At the ωB97M-V//ωB97X-D3(BJ) level, the gas-phase dissociative ionization e⁻ + Sn(OtBu)4 → Sn(OtBu)3⁺ + OtBu + 2 e⁻ (remark: not checked against measurements) shows a thermochemical threshold at 0 K of 10.27 eV.

At the r²SCAN level, gadolinium and scandium co-doped monoclinic ZrO2 (P21/c) on 3.12% and 3.12% of cation sites respectively, with 1.56% of O sites vacant for charge compensation (zero stress, one Zr30GdScO63 special quasirandom structure (SQS)) (remark: not checked against measurements) shows a smallest pseudocubic lattice constant of 5.169 Å, a bpc (apc ≤ bpc ≤ cpc) of 5.236 Å and a largest pseudocubic lattice parameter of 5.329 Å.

At the r2SCAN on r2SCAN+rVV10 geometries level, a C atom (bonded to 3 H and N; one of 3 alike) of intact adsorbed NMe3 on pristine TiN(100) (coverage = 0.86/nm2) (remark: the hole is probably overscreened in this small cell) shows a final-state Bader charge of C, including the core-hole charge of -0.84 e and a ΔN_Bader of the adsorbate (core-hole state minus ground state, overestimates charge transfer) of 0.56.

According to r2SCAN molecular dynamics, the recoil ejection of Si from the surface of bare Si(100), with buckled dimers (p(2×2)) (kick 50° from the outward normal at a random open azimuth to the Si atom, which has 3 Si-Si bonds to the surface and is outermost, 1.18 nm² cell at 0 K, one trajectory after a recoil of 14.27 eV) has an outward z-displacement of Si at time 100.7 fs of 3.51 Å.

At the r2SCAN+rVV10 level, zincblende GaN with 8.33% of the cations replaced by Be and 8.33% of the anions by O (zero stress, one Ga44Be4N44O4 special quasirandom structure (SQS)) shows a cell volume per cation of 22.00 Å3.

At the r2SCAN+rVV10//rev-vdW-DF2 level, 2 RuH2(PF3)4 (g) + 6 SiH2I2 (g) → Ru2Si3 (s) + 3 SiI4 (g) + 8 PF3 (g) + 8 H2 (g) (remark: this method missed its lab check, putting depositions too far uphill) shows a reaction energy from total electronic energies of 2.86 eV, a ΔrG at 200 °C, pi = 1 bar for every gas of -4.52 eV, a ΔrG at 300 °C, pi = 1 bar for every gas of -5.90 eV and a ΔrG at 400 °C, pi = 1 bar for every gas of -7.26 eV.

According to ωB97M-V//ωB97X-D3(BJ), the gas-phase reaction RuH(CO)4⁻ → RuH(CO)3⁻ + CO (remark: not checked against measurements) has a dissociation energy at 0 K of 1.72 eV.

At the HISS level, a Si dangling bond (backed by three Si, a centre of the Pb family) near the interface of Si(001)/Si2N2O interface (0.8 Å into the Si from interface 1, total charge 0, reaction: Si• + H2O → Si-OH + H) (remark: one path at one site in one model; the bonds that change differ from those named; the released atom ends up bonded, not free; not checked against measurements) shows a saddle-point energy relative to the neutral dangling bond and H2O at infinite separation of 1.23 eV.